Computed values

Zr2Ni2Rh4B in I4/mmm, no. 139 was studied in DFT (r2SCAN), where its mean atoms-in-molecules (AIM) charge on Zr equals 1.77 e, its mean atoms-in-molecules (AIM) charge on Ni equals -0.26 e, its mean atoms-in-molecules (AIM) charge on Rh equals -0.76 e and its mean atoms-in-molecules (AIM) charge on B equals 0.03 e.

Within r2SCAN+rVV10, Ba3NbAs4 in Pnma is found to have a mean atoms-in-molecules (AIM) charge on Ba of 1.32 e, a mean atoms-in-molecules (AIM) charge on Nb of 1.21 e and a mean atoms-in-molecules (AIM) charge on As of -1.29 e.

Tl3BiCl6 in P4_2/m, no. 84 was studied in r2SCAN+rVV10, where its mean atoms-in-molecules (AIM) charge on Tl equals 0.77 e, its mean atoms-in-molecules (AIM) charge on Bi equals 1.74 e and its mean atoms-in-molecules (AIM) charge on Cl equals -0.67 e.

Within DFT (r2SCAN), K3NaOsO6 in R-3c, no. 167 is found to have a mean atoms-in-molecules (AIM) charge on K of 0.86 e, a mean atoms-in-molecules (AIM) charge on Na of 0.88 e, a mean atoms-in-molecules (AIM) charge on Os of 2.94 e and a mean atoms-in-molecules (AIM) charge on O of -1.07 e.